CaO₅SiSn (#15), (110) surface plane, top layer O, then CaSiO by DFT (r2SCAN) -> energy of filled surface states above the top of the valence band 1.10 eV, offset of the empty surface band minimum below the bulk CBM 0.32 eV, half the trace of the surface stress tensor (tensile positive) 2.0 N/m
cubic AlAs, substitutional C on the As site paired with substitutional C on the As site by DFT (r2SCAN) (remark: at or just beyond a band edge in HSE06) -> (−1/−2) thermodynamic transition level above the valence band edge -0.19 eV
Nb₂Ni₄O₉ (#60), (101) surface plane, top layer O (out of 5 O), then O, Ni, 4 O (out of 5 O), Nb, Ni, Ni₂Nb, 6 O, Ni₂Nb, Ni, Nb and 5 O by r2SCAN+U -> magnetic moment within the atomic spheres of the uppermost Ni atoms 1.61 Bohr magnetons
F₃In (#167), F interstitial, at the defect's most favorable μ limit by r2SCAN with HSE06 band edges -> charge-state +1 formation energy (E_F at the VB maximum) 0.53 eV, charge-state 0 formation energy (E_F at the VB maximum) 1.94 eV, charge-state -1 formation energy (E_F at the VB maximum) 4.59 eV
CrF₇Rb₃ (#127), (100) surface plane, top layer Rb, then F by r2SCAN+U -> γ_surf 0.18 J/m2
arsenopyrite-type RuSSb, (010) surface plane, top layer SbS, then Ru, from the bulk band edges by DFT (r2SCAN) -> CBM depth below vacuum 4.18 eV
chalcopyrite As₂BeSi, vacant As site by r2SCAN with HSE06 band edges -> unpaired electron number in the q = +1 state 0.00, unpaired electron number in the q = 0 state 1, unpaired electron number in the q = -1 state 0.00
MgZnSe2 (P3m1), Zn on Se's site, site 1a at 0 0 0.62 by r2SCAN+rVV10 with HSE06 band edges (remark: further charges may be stable) -> FWHM at room temperature of the luminescence from hole capture by a centre of charge +1 0.43 eV
Ca₆O₈Sn (#225), Sn interstitial by hybrid DFT (HSE06) -> (+4/+2) thermodynamic transition level above the valence band edge 2.05 eV, (+4/+2) thermodynamic transition level below the conduction band edge 2.86 eV, (+2/0) thermodynamic transition level above the valence band edge 4.11 eV, (+2/0) thermodynamic transition level below the conduction band edge 0.80 eV, (0/−1) thermodynamic transition level above the valence band edge 4.88 eV, (0/−1) thermodynamic transition level below the conduction band edge 0.03 eV
Cu₃GaIn₂Se₆ (#5), H interstitial, at the defect's most favorable μ limit by r2SCAN with HSE06 band edges (remark: further charges may be stable) -> charge-state +1 formation energy (E_F at the VB maximum) 1.10 eV, charge-state -1 formation energy (E_F at the VB maximum) 2.91 eV
Ga₅P₃Se₃ (#25), Se-on-Ga antisite defect, 2h position, fractional coordinates 0.5, 0.16, 0.5 by r2SCAN with HSE06 band edges (remark: further charges may be stable) -> full width at half maximum of the emission band at room temperature for electron capture at charge 0 0.38 eV
Cd₄S₃Se (#160), substitutional N on the Se site by r2SCAN+rVV10 with HSE06 band edges (remark: further charges may be stable) -> unpaired electron number in the q = 0 state 1, unpaired electron number in the q = -1 state 0.00